{"compound": "K2Ni3F9", "space_group": "Cmmm", "method": "r²SCAN+U", "net spin moment [Bohr magnetons per atom]": 0.4}
{"compound": "LiScF4", "space_group": "I41/a", "method": "r2SCAN", "net spin moment [Bohr magnetons per atom]": 0.0}
{"compound": "FeNa₃O₅Pt", "space_group": "C2/m", "method": "r²SCAN+U", "remark": "the magnetic order is undecided", "net spin moment [Bohr magnetons per atom]": 0.5}
{"compound": "Ba2BeF6", "space_group": "P-3m1", "method": "HSE06", "net spin moment [Bohr magnetons per atom]": 0.0}
{"compound": "BeCaS₄Si", "space_group": "I-4", "method": "PBE", "net spin moment [Bohr magnetons per atom]": 0.0}
{"compound": "Lu₁₀O₂₃Se₄", "space_group": "C2/c", "method": "HSE06", "net spin moment [Bohr magnetons per atom]": 0.0}
{"compound": "dibarium nitride", "space_group": "R-3m", "method": "r²SCAN+rVV10", "net spin moment [Bohr magnetons per atom]": 0.0}
{"compound": "tavorite lithium iron phosphate hydroxide", "method": "r2SCAN", "net spin moment [Bohr magnetons per atom]": 0.0}
{"compound": "As₂CuGd", "space_group": "I4/mmm", "method": "r2SCAN", "net spin moment [Bohr magnetons per atom]": 0.0}
{"compound": "MgO₆Pr₂Pt", "space_group": "P2₁/c", "method": "r2SCAN", "remark": "4f moments left out", "net spin moment [Bohr magnetons per atom]": 0.0}
{"compound": "HfZrCo6B4", "space_group": "P6/mmm", "method": "r2SCAN", "net spin moment [Bohr magnetons per atom]": 0.0}
{"compound": "Lu₂SrTe₄", "space_group": "C2/m", "method": "r²SCAN+rVV10", "net spin moment [Bohr magnetons per atom]": 0.0}
{"compound": "OS₂SiSr", "space_group": "P2₁/c", "method": "r2SCAN", "net spin moment [Bohr magnetons per atom]": 0.0}
{"compound": "KScTe₂", "space_group": "R-3m", "method": "PBE", "net spin moment [Bohr magnetons per atom]": 0.0}
{"compound": "Cs2PdI6", "space_group": "Fm-3m", "method": "PBE", "net spin moment [Bohr magnetons per atom]": 0.0}
{"compound": "CoLaRuSi₂", "space_group": "I-4m2", "method": "r2SCAN", "net spin moment [Bohr magnetons per atom]": 0.0}